Simulation summary

Compound; Space group; Case; Functional; Remark; Substitution energy [eV]
Sr2AlNbO6; Fm-3m; As substituting for Nb, 1 in 4; vdW-DF3-opt1; -; 5.9
U2PN2; P-3m1, #164; P-site Se (Se_P), 1 in 6; hybrid DFT (HSE06); doubtful: it includes the strain energy of another functional's geometry; -1.5
Ni5Si3; P63/mcm; Fe substituting for Ni (8-fold site), 1 in 20; r2SCAN+rVV10; -; 0.7
ordered Ge0.5Si0.5O2; Cmmm, #65; O-site S (S_O) (next to 2 Ge and 1 Si), 1 in 32; SevenNet-0+D3(BJ) (machine-learned potential); doubtful; 5.9
ScInS2; R-3m, #166; In-site Pb (Pb_In), 1 in 7; DFT (r2SCAN); -; 0.6
In2NP; Cm, #8; P-site O (O_P) (site 3 of 3), 1 in 9; r2SCAN+D3(BJ)-ATM; -; -2.0
AgCuHgGeTe4; I-4, #82; Hg-site Cd (Cd_Hg), 1 in 5; MACE-MPA-0 (machine-learned potential); -; -0.5
τ4-FeAl3Si2; Pbcn, #60; Fe-site Os (Os_Fe), 1 in 4; DFT (PBEsol); -; -0.1
Pd4AgZn5; P4/mmm; Mg substituting for Ag, 1 in 4; PET-OMat-S (machine-learned potential); -; -0.1
Sc4Ru3Pd; P4/mmm; Cu substituting for Pd, 1 in 4; r2SCAN+SOC; doubtful: it includes the strain energy of another functional's geometry; 1.2
LaRu2Sb2; Cmme; Mn substituting for Ru (5-fold site), 1 in 12; DFT (PBEsol); -; 0.7
BaYBSe4; P21/m; I substituting for Se (site 1 of 3), 1 in 16; hybrid DFT (HSE06); -; 1.0
YRuSn3; I4mm, #107; Y-site Sc (Sc_Y), 1 in 5; PET-MAD-S 1.6 (machine-learned potential); -; 1.2
Hg2Zn6S5Se3; P3m1; Te substituting for S (site 4 of 5), 1 in 15; DFT (LDA); doubtful: it includes the strain energy of another functional's geometry; 1.4
lithium rubidium molybdate; Cc, #9; Li-site Na (Na_Li), 1 in 4; DFT (PBEsol); -; 0.8
Nb3MoN4; P-6m2, #187; N-site C (C_N) (next to 6 Nb), 1 in 16; DFT (PBEsol); -; 1.2